DFT results

Within r2SCAN, Cd2 Se1 Te3 Zn2 (C2) is found to have a ΔEf of -0.61 eV atom⁻¹.
Within HSE06, Ag1 Al3 (P4/nmm) (remark: doubtful: it includes the strain energy of another functional's geometry) is found to have a ΔEf of 0.01 eV atom⁻¹.
Cs3 F6 Sb1 (R3) was studied in PBEsol+D3, where its ΔEf equals -2.83 eV atom⁻¹.
Within rVV10, Ca1 Ga1 Ge1 Pd1 (R3m) is found to have a ΔEf of -0.56 eV atom⁻¹.
Within PBEsol, Al4 Ba1 Ge2 Si1 (P4/mmm) is found to have a ΔEf of -0.20 eV atom⁻¹.
Within PET-MAD-S 1.6 (machine-learned potential), As2 Mg1 Si1 (Pna21) is found to have a ΔEf of -0.41 eV atom⁻¹.
Within HSE06, Rb1 Se2 V1 (I-4m2) is found to have a ΔEf of -1.15 eV atom⁻¹.
Within r2SCAN, Bi1 O6 Sr2 Y1 (C2/m) is found to have a ΔEf of -2.66 eV atom⁻¹.